Within r2SCAN, Sn3Ti2Zr3 [P6_3/mcm] is found to have a quadrupole coupling size (Ti) of 15.4 MHz, a highest NQR line (Ti) of 3.29 MHz, a field gradient Vzz (Sn) of 11.6 ×10²¹ V/m² and a field gradient's asymmetry (Sn) of 0.25.
Zr2N2Se [Immm] was studied in r2SCAN, where its quadrupole coupling size (N) equals 0.256 MHz, its highest NQR line (N) equals 0.225 MHz, its field gradient Vzz (Se) equals -6.97 ×10²¹ V/m² and its field gradient's asymmetry (Se) equals 0.51.
Within r2SCAN, PrAsO4 [I4_1/a] is found to have a quadrupole coupling size (O) of 8.28 MHz and a highest NQR line (O) of 2.46 MHz.
Within r2SCAN, ordered Sr0.5Ca0.5Zn [P4/mmm] is found to have a quadrupole coupling size (Ca) of 0.274 MHz, a highest NQR line (Ca) of 0.059 MHz, a field gradient Vzz (Zn) of 1.47 ×10²¹ V/m², a field gradient's asymmetry (Zn) of 0.86, a quadrupole coupling size (Zn) of 4.33 MHz and a highest NQR line (Zn) of 1.17 MHz.